Calculated properties

1. HfZr4N5 (I4/m), O substituting for N (next to 2 Hf and 4 Zr), 1 in 20: MACE-MPA-0 (machine-learned potential) substitution energy -1.45 eV
2. ordered Hf0.5Zr0.5GeO4 (#82), niobium on the germanium site (site 1 of 2), 1 of 4 replaced: PET-OMat-S (machine-learned potential) substitution energy -1.84 eV
3. Hf2ZrCN2 (#156), titanium on the hafnium site (next to 3 C and 3 N), 1 of 8 replaced: MACE-MPA-0 (machine-learned potential) substitution energy 0.45 eV
4. TiPtSe2Te2, bismuth on the tellurium site (next to 3 Ti) in a sheet, 1 of 8 replaced: r2SCAN meta-GGA substitution energy 1.33 eV
5. ThAu (#63), hafnium on the thorium site, 1 of 12 replaced: r2SCAN meta-GGA substitution energy 0.68 eV
6. ordered Ge1.5Si1.5N4 (#174), gallium on the silicon site, 1 of 6 replaced: DFT-LDA substitution energy 3.52 eV
7. ordered Sc0.5Al0.5N (#8), cadmium on the aluminum site, in-plane biaxial strain of +1.5%, (10-10) orientation (pseudocubic {211}), 1-in-9 substitution: DFT (PBE) (remark: doubtful: it includes the strain energy of another functional's geometry) substitution energy 4.54 eV
8. ordered MoS1.25Te0.75 (#156), selenium on the sulfur site (site 1 of 5), 1 of 20 replaced: r2SCAN+D3(BJ) substitution energy 0.33 eV
9. body-centered cubic Li, substitutional silver atom, 1 of 54 replaced: DFT-LDA (remark: doubtful: it includes the strain energy of another functional's geometry) substitution energy -0.49 eV
10. ordered Si0.5Ge0.25Sn0.25 (#156), gallium on the silicon site (next to 1 Si and 3 Sn), 1 of 18 replaced: PET-OMat-S (machine-learned potential) substitution energy 0.18 eV
11. CrB-type CaSi, yttrium on the calcium site, 1 of 16 replaced: PET-OMat-S (machine-learned potential) substitution energy -0.35 eV
12. YScPt2Bi2 (#115), antimony on the bismuth site (site 2 of 2), 1 of 8 replaced: DFT (PBE) (remark: doubtful: it includes the strain energy of another functional's geometry) substitution energy -0.69 eV
13. alpha-Si3N4, boron on the silicon site (site 2 of 2), 1 of 12 replaced: DFT (PBE) substitution energy 2.63 eV
14. alpha-AlF3 (#167), cobalt on the aluminum site, 1 of 8 replaced: DFT (PBEsol) substitution energy 7.96 eV
15. A15 Nb3Ge (Pm-3n), Sb substituting for Ge, 1 in 8: PET-OMat-S (machine-learned potential) substitution energy 0.18 eV
16. ordered Ge0.8Si0.2 (#119), manganese on the silicon site, 1 of 6 replaced: MACE-MPA-0 (machine-learned potential) substitution energy 1.36 eV
17. Sn2PtSe6 (#164), aluminum on the tin site, 1 of 8 replaced: DFT (PBE) (remark: doubtful: it includes the strain energy of another functional's geometry) substitution energy -1.01 eV
18. ScGaAl2O6 (#146), silicon on the gallium site, 1 of 4 replaced: MACE-MPA-0 (machine-learned potential) substitution energy -1.29 eV
19. ordered ZnGa0.5Al1.5O4 (#166), fluorine on the oxygen site (next to 2 Al, 1 Ga and 1 Zn), 1 of 16 replaced: SevenNet-0 (machine-learned potential) substitution energy 1.13 eV
20. W2Mo2S5Se3 (P3m1), Sb substituting for S (site 4 of 5), 1 in 15: r2SCAN+rVV10 (remark: doubtful: it includes the strain energy of another functional's geometry) substitution energy 2.88 eV
21. B11 TiAu (P4/nmm), Zr substituting for Ti, 1 in 16: PET-OMat-S (machine-learned potential) substitution energy -0.05 eV
22. ordered W0.5Mo0.5Te2 (#187), scandium on the tungsten site, -1.6% biaxial strain in the (0001) plane, 1/4 doping: PET-MAD-S 1.6 (machine-learned potential) (remark: doubtful: it includes the strain energy of another functional's geometry) substitution energy -1.73 eV
23. GaAl2Sb3 (#44), tin on the antimony site (next to 2 Al and 2 Ga), 1 of 15 replaced: PET-MAD-S 1.6 (machine-learned potential) substitution energy 1.03 eV
24. Ga4Al3BN4As4 (#156), selenium on the arsenic site (next to 3 Al and 1 Ga), 1 of 8 replaced: MACE-MPA-0 (machine-learned potential) substitution energy -0.37 eV